According to r2SCAN meta-GGA, a (110)-oriented surface of La6Ni23 [Fm-3m, no. 225] has a surface energy σ of 1.41 J/m2.
According to r2SCAN meta-GGA, a (110)-oriented surface of TiNiP [Pnma, no. 62] (no spin) has a surface energy σ of 1.99 J/m2.
At the r2SCAN meta-GGA level, the (11-22) surface of ZrTiMn3Si [P63mc] shows a surface energy σ of 2.04 J/m2.
At the r2SCAN meta-GGA level, the (011) surface of La2MoO6 [P21/c] shows a surface energy σ of 0.69 J/m2.
At the r2SCAN+rVV10 level, a (10-2)-oriented surface of Na4MgWO6 [C2/c, no. 15] shows a surface energy σ of 0.95 J/m2.
According to r2SCAN meta-GGA, a (012)-oriented surface of Mn3Fe4Pd [Fmmm, no. 69] has a surface energy σ of 1.86 J/m2.
According to r2SCAN+rVV10, a (102)-oriented surface of AgMo2AsS3 [Pm, no. 6] (remark: perhaps lowered by a distortion) has a surface energy σ of 1.11 J/m2.
According to r2SCAN meta-GGA, a (001)-oriented surface of ordered Mg0.25Zn0.75O [I4/mmm, no. 139] has a surface energy σ of 0.90 J/m2.
According to DFT (PBEsol), a (10-11)-oriented surface of Zr2Nb4Mn7 [R-3m, no. 166] (no spin) has a surface energy σ of 2.96 J/m2.
According to r2SCAN meta-GGA, the (001) surface of Mo3Fe10Al20Si6 [I4/mmm] has a surface energy σ of 1.68 J/m2.
At the r2SCAN meta-GGA level, a (118)-oriented surface of V4MnFe3 [P4/mmm, no. 123] shows a surface energy σ of 2.81 J/m2.
At the r2SCAN meta-GGA level, a (100)-oriented surface of NdRuSi2 [P21/m, no. 11] shows a surface energy σ of 1.49 J/m2.
At the r2SCAN meta-GGA level, the (11-1) surface of Ca4Y2Mn3Al9 [C2/m] shows a surface energy σ of 1.15 J/m2.
According to r2SCAN meta-GGA, a (02-21)-oriented surface of boron subphosphide [R-3m, no. 166] (remark: may be polar) has a surface energy σ of 3.03 J/m2.
According to r2SCAN meta-GGA, the (211) surface of ScKr2F7 [P4mm] (remark: may be polar) has a surface energy σ of 0.38 J/m2.
According to r2SCAN+rVV10, the (121) surface of Ag2MgSiTe4 [I-4] (remark: may be polar) has a surface energy σ of 0.47 J/m2.